Al2CO (space group No. 122) (+2% axial strain along [100] at fixed cross-section) was studied in PET-OMAD-S (machine-learned potential), where its energy relative to the unstrained cell equals 2.770 meV/atom and its uniaxial stress, positive in tension equals 3.931 GPa.

Within PET-OMAD-S (machine-learned potential), Ruddlesden-Popper Ba2O4Zr (space group No. 139) (+2.25% [110]/[001] shear strain) is found to have an energy relative to the unstrained cell of 1.164 meV/atom and a shear stress of 1.002 GPa.

Within DFT-PBEsol, BaY2O4 (space group Fd-3m) (+0.75% biaxial strain in the (110) plane) is found to have an energy relative to the unstrained cell of 0.893 meV/atom and a mean in-plane stress, positive in tension of 1.252 GPa.

Within Stillinger-Weber (force field), CdZn3Hg2S5Se (space group Cm) (+3.6% biaxial strain in the (001) plane) is found to have an energy relative to the unstrained cell of 21.76 meV/atom and a mean in-plane stress, positive in tension of 4.131 GPa.

GaInSSe (space group No. 160) (-2% equibiaxial strain in (0001)) was studied in r2SCAN+D3(BJ), where its energy relative to the unstrained cell equals 7.438 meV/atom and its mean in-plane stress, positive in tension equals -2.384 GPa.

Within DFT-PBEsol, Cd2Pb4Se5Te (space group No. 164) ((0001) plane strained biaxially by +1.5%, remaining dimensions unchanged) is found to have an energy relative to the unstrained cell of 4.646 meV/atom and a mean in-plane stress, positive in tension of 1.775 GPa.

Within BEEF-vdW, ordered In0.75Ga0.25As (space group No. 115) (-0.75% equibiaxial strain in (110)) is found to have an energy relative to the unstrained cell of 0.666 meV/atom and a mean in-plane stress, positive in tension of -0.515 GPa.

Within vdW-DF2, As3Ga2In2P (space group No. 156) (under uniaxial strain of +3.6% in the [0001] direction) is found to have an energy relative to the unstrained cell of 9.814 meV/atom and a uniaxial stress, positive in tension of 2.952 GPa.

AlSSi (space group No. 166) (-0.75% equibiaxial strain in (0001)) was studied in r2SCAN+rVV10, where its energy relative to the unstrained cell equals 1.282 meV/atom and its mean in-plane stress, positive in tension equals -1.261 GPa.

Within PET-OMat-S (machine-learned potential), Ti2VSi3 (titanium vanadium silicide) (space group No. 38) (-0.8% equibiaxial strain in (100)) is found to have an energy relative to the unstrained cell of 0.777 meV/atom and a mean in-plane stress, positive in tension of -1.166 GPa.

Within CHGNet 0.3.0 (machine-learned potential), anatase O2Ti (+4.5% [001]/[100] shear strain) is found to have an energy relative to the unstrained cell of 2.246 meV/atom and a shear stress of 1.379 GPa.

CsCl-type HK ((001) plane strained biaxially by +2.4%, remaining dimensions unchanged) was studied in DFT (r2SCAN), where its energy relative to the unstrained cell equals 3.610 meV/atom and its mean in-plane stress, positive in tension equals 1.206 GPa.

Within GAM, TiSi3C4 (space group P3m1) (+2.4% uniaxial strain along [1-100], other dimensions held) is found to have an energy relative to the unstrained cell of 7.597 meV/atom and a uniaxial stress, positive in tension of 9.551 GPa.

Within DFT (r2SCAN), Ge3Si5 (space group P-4m2) (+3.6% biaxial strain in the (110) plane, other dimensions held) is found to have an energy relative to the unstrained cell of 32.09 meV/atom and a mean in-plane stress, positive in tension of 6.420 GPa.

HgZnS2 (space group Pna21) (+2% biaxial strain in the (001) plane) was studied in PET-MAD-S 1.6 (machine-learned potential), where its energy relative to the unstrained cell equals 6.214 meV/atom and its mean in-plane stress, positive in tension equals 2.179 GPa.

Within PET-MAD-S 1.6+D3(BJ) (machine-learned potential), WSTe (space group P-3m1) (+1.6% biaxial strain in the (0001) plane) is found to have an energy relative to the unstrained cell of 5.917 meV/atom and a mean in-plane stress, positive in tension of 2.664 GPa.

zincblende AlP (space group No. 216) (under uniaxial strain of +1.2% in the [111] direction) was studied in DFT-PBEsol, where its energy relative to the unstrained cell equals 1.307 meV/atom and its uniaxial stress, positive in tension equals 1.748 GPa.

PtS6Se2Sn3 (space group No. 156) (under uniaxial strain of +2.4% in the [11-20] direction) was studied in PET-OMat-S+D3(BJ) (machine-learned potential), where its energy relative to the unstrained cell equals 4.167 meV/atom and its uniaxial stress, positive in tension equals 2.478 GPa.

CaCu2SiS4 (space group I-42m) (+1.6% uniaxial strain along [100]) was studied in BLYP, where its energy relative to the unstrained cell equals 0.734 meV/atom and its uniaxial stress, positive in tension equals 0.727 GPa.

ordered MgSe0.5Te0.5 (space group No. 122) (-1.2% equibiaxial strain in (001)) was studied in DFT (r2SCAN), where its energy relative to the unstrained cell equals 1.170 meV/atom and its mean in-plane stress, positive in tension equals -0.532 GPa.

GeSi5 (space group No. 156) ((0001) plane strained biaxially by -2.25%, remaining dimensions unchanged) was studied in DFT (LDA), where its energy relative to the unstrained cell equals 15.92 meV/atom and its mean in-plane stress, positive in tension equals -5.874 GPa.

FIO2 (space group No. 9) (+2% equibiaxial strain in (010)) was studied in r2SCAN+D3(BJ) (remark: doubtful: it relaxed to a cell whose proportions differ from the given one's by over 8%), where its energy relative to the unstrained cell equals 1.486 meV/atom and its mean in-plane stress, positive in tension equals 0.725 GPa.

Br4NbOTl (space group No. 5) (+3.6% [010]/[100] shear strain) was studied in r2SCAN+rVV10, where its energy relative to the unstrained cell equals 1.308 meV/atom and its shear stress equals 0.430 GPa.

Within MEAM (force field), cubic AlN (space group No. 216) (+3.6% [001]/[110] shear strain) is found to have an energy relative to the unstrained cell of 4.130 meV/atom and a shear stress of 3.538 GPa.

SSe2TeZr2 (space group No. 6) (under uniaxial strain of +1.6% in the [001] direction) was studied in r2SCAN+D3(BJ), where its energy relative to the unstrained cell equals 2.109 meV/atom and its uniaxial stress, positive in tension equals 1.587 GPa.

hexagonal diamond Si (space group P63/mmc) (-3% biaxial strain in the (10-10) plane) was studied in DFT (r2SCAN), where its energy relative to the unstrained cell equals 27.26 meV/atom and its mean in-plane stress, positive in tension equals -7.432 GPa.

Within PET-OMat-S (machine-learned potential), β-WB (space group Cmcm) (-1.2% uniaxial strain along [010]) is found to have an energy relative to the unstrained cell of 1.862 meV/atom and a uniaxial stress, positive in tension of -4.635 GPa.

Within DFT (r2SCAN), LiTlCl2 (lithium thallium chloride) (space group No. 63) (+1.5% equibiaxial strain in (010)) is found to have an energy relative to the unstrained cell of 0.943 meV/atom and a mean in-plane stress, positive in tension of 0.386 GPa.

As3In4N (space group No. 160) (-2.4% equibiaxial strain in (0001)) was studied in PET-OMat-S (machine-learned potential), where its energy relative to the unstrained cell equals 10.37 meV/atom and its mean in-plane stress, positive in tension equals -2.674 GPa.

Within rVV10, As3I4PTe4 (space group No. 156) (under uniaxial strain of +0.8% in the [1-100] direction) is found to have an energy relative to the unstrained cell of 0.309 meV/atom and a uniaxial stress, positive in tension of 0.392 GPa.

Within DFT-PBEsol, β-Ga2O3 (space group No. 12) (+1.2% equibiaxial strain in (100)) is found to have an energy relative to the unstrained cell of 2.184 meV/atom and a mean in-plane stress, positive in tension of 2.745 GPa.

Within r2SCAN+SOC, dolomite-type B2BaO6Sn ((0001) plane strained biaxially by -1.5%, remaining dimensions unchanged) is found to have an energy relative to the unstrained cell of 5.936 meV/atom and a mean in-plane stress, positive in tension of -5.050 GPa.